orthorhombic BiScTe$_{3}$(001) slab [#62]
functional: r2SCAN+rVV10
surface energy: 0.20 J/m²